1. trigonal CdZn5S2Se4 [P3m1, No. 156], neutral Cd on the Zn site (site 4 of 5), 36-atom cell, from the pure elements: MACE-MPA-0 (machine-learned potential) E_f 0.3 eV
2. orthorhombic CrRu3 [Imm2, No. 44], neutral missing Cr atom, 36-atom cell, Cr-rich: PBEsol E_f 2.5 eV
3. orthorhombic MgHfNi2Bi2 [Fdd2, No. 43], neutral Hf interstitial, 24-atom cell, from the pure elements: r2SCAN (remark: doubtful) E_f 3.2 eV
4. ZnO [R3m], neutral O vacancy (site 1 of 3), 24-atom cell, O-rich: BEEF-vdW (remark: doubtful: it includes the strain energy of another functional's geometry) E_f 3.5 eV
5. rhombohedral Ta2PdC [R-3m, No. 166], neutral missing Ta atom, 28-atom cell, from the pure elements: HSE06 (remark: doubtful: it includes the strain energy of another functional's geometry) E_f 3.3 eV
6. monoclinic SrZrGeO5 [C2/c, No. 15], neutral missing Sr atom, 32-atom cell, from the pure elements: r2SCAN+D3(BJ) (remark: doubtful: it includes the strain energy of another functional's geometry) E_f 10.7 eV
7. tetragonal HfCoGe [P4/nmm, No. 129], neutral missing Ge atom, 24-atom cell, from the pure elements: PBEsol E_f 3.5 eV
8. hexagonal TaW2MoSe8 [P-6m2, No. 187], neutral Mo on the Se site (site 2 of 4), 36-atom cell, from the pure elements: r2SCAN (remark: doubtful: it includes the strain energy of another functional's geometry) E_f 5.1 eV
9. monoclinic SnGe3Te4 [Pm, No. 6], neutral missing Ge atom (site 3 of 3), 32-atom cell, from the pure elements: LDA (remark: doubtful: it includes the strain energy of another functional's geometry) E_f 0.6 eV
10. monoclinic Ca2VMnO7 [Cm, No. 8], neutral missing O atom (site 4 of 5), 33-atom cell, from the pure elements: HSE06 E_f 0.9 eV
11. Ba3Ga2Si2 [Immm], neutral Ar interstitial, 35-atom cell, from the pure elements: PET-OMat-S (machine-learned potential) E_f 1.2 eV
12. α-B2O3 [P3121, No. 152], neutral F at an interstitial site, 45-atom cell, B-rich: r2SCAN E_f 1.0 eV
13. monoclinic Zn6S4SeTe [Cm, No. 8], neutral Se interstitial, 36-atom cell, from the pure elements: MACE-MPA-0+D3(BJ) (machine-learned potential) E_f 2.1 eV
14. Cd4SnS5 [I4/mmm], neutral Cd vacancy (site 2 of 2), 50-atom cell, from the pure elements: BEEF-vdW (remark: doubtful: it includes the strain energy of another functional's geometry) E_f 0.9 eV
15. In5GaTe4Se2 [P3m1], neutral Se vacancy (next to 6 In), 36-atom cell, from the pure elements: PBEsol E_f 1.3 eV
16. Sr3MgAg8 [Cm], neutral Sr interstitial, 36-atom cell, from the pure elements: HSE06 (remark: doubtful: it includes the strain energy of another functional's geometry) E_f 1.6 eV
17. trigonal Mg3HgZn2Te6 [P3m1, No. 156], neutral Mg on the Te site (site 4 of 6), 36-atom cell, from the pure elements: PBEsol (remark: doubtful) E_f 4.5 eV
18. FeRh4Co [Pmmm], neutral Co-on-Fe antisite, 48-atom cell, from the pure elements: SevenNet-l3i5 (machine-learned potential) E_f -0.1 eV
19. orthorhombic VMo2TaS8 [Pmm2, No. 25], neutral missing Mo atom (site 2 of 2), 24-atom cell, from the pure elements: LDA (remark: doubtful: it includes the strain energy of another functional's geometry) E_f 5.2 eV
20. Y2Pt2Pd4B [I4/mmm], neutral Pd vacancy, 36-atom cell, from the pure elements: r2SCAN+rVV10 E_f 1.5 eV
21. IrPtSi [F-43m], neutral Si interstitial, 48-atom cell, from the pure elements: SCAN+rVV10 (remark: doubtful) E_f -0.2 eV
22. tetragonal Nb5In [P4/mmm, No. 123], neutral missing Nb atom (next to 14 Nb), 24-atom cell, In-rich: mBEEF (remark: doubtful: it includes the strain energy of another functional's geometry) E_f 4.0 eV
23. rhombohedral Sc3Zr5N8 [R-3m, No. 166], neutral missing Zr atom (site 2 of 3), 32-atom cell, from the pure elements: OFR2 (remark: doubtful: it includes the strain energy of another functional's geometry) E_f 3.9 eV
24. ZrNbCN [P3m1], neutral Zr vacancy, 36-atom cell, from the pure elements: PET-MAD-S 1.6 (machine-learned potential) E_f 4.8 eV
25. monoclinic Ba2AlTe4 [P21/m, No. 11], neutral missing Te atom (site 3 of 3), 28-atom cell, from the pure elements: r2SCAN (remark: doubtful: the k-mesh, or the interpolation on it, may be too coarse) E_f 0.9 eV
26. trigonal HfTaNbC3 [P3m1, No. 156], neutral missing Ta atom (site 1 of 2), 48-atom cell, from the pure elements: r2SCAN E_f 5.5 eV
27. Ba2YB2O6Cl [P21/m], neutral B vacancy (site 1 of 2), 48-atom cell, from the pure elements: MACE-MPA-0+D3(BJ) (machine-learned potential) E_f 8.3 eV
28. triclinic LiFeO3 [P1, No. 1], neutral missing O atom (site 6 of 6), 30-atom cell, from the pure elements: r2SCAN (remark: not the ground state) E_f 1.6 eV
29. cubic MnFe15 [Pm-3m, No. 221], neutral missing Fe atom (site 2 of 4), 32-atom cell, Fe-rich: MS-B86bl (remark: doubtful: it includes the strain energy of another functional's geometry) E_f 2.8 eV
30. monoclinic SnGe3SeTe3 [Cm, No. 8], neutral Ge on the Sn site, 48-atom cell, from the pure elements: r2SCAN E_f 0.4 eV
31. trigonal Pb3Sn3SSe5 [P3m1, No. 156], neutral missing Sn atom (site 2 of 3), 36-atom cell, from the pure elements: r2SCAN+SOC (remark: doubtful: it includes the strain energy of another functional's geometry) E_f 0.9 eV
32. orthorhombic ScTiCu4Al2 [Fddd, No. 70], neutral Sc on the Al site, 32-atom cell, from the pure elements: r2SCAN E_f 1.6 eV